Simulation summary

Crystal  Space group  Theory  First-shell ⟨d⟩ at the Co site [Å]
CaCo₂Si₄O₁₂  C2  r2SCAN  2.009
MnCoOS  Cm  PBE  1.934